Computed values

Calculations on Ti2CoIn (100) (C2/m) (18.5 Å slab) with HSE06 (remark: doubtful: it includes the strain energy of another functional's geometry) yield a surface energy of 1.74 J/m².
With r2SCAN+D3(BJ), we obtain for neutral copper at an interstitial site (Cu_i) in VCl3 (P-31m) (24-atom cell, V-rich growth conditions) a formation energy of 0.31 eV.
With r2SCAN, we obtain for Au substituting for Ir (site 2 of 4) in La3Ir8In (Cm) (1 in 24) a lattice constant a of 9.388 Å, a lattice constant b of 5.415 Å, a lattice constant c of 9.398 Å, a mean distance from the doped site to its 6 nearest neighbours of 2.803 Å and a change in volume per atom of 0.464 %.
With HSE06, we obtain for YSbS3 (P21/m) a lattice constant a of 7.531 Å, a lattice constant b of 3.994 Å, a lattice constant c of 7.690 Å, a density of 4.420 g/cm³, a mean distance to the nearest neighbour of 2.596 Å and a β of the conventional cell of 94.73 °.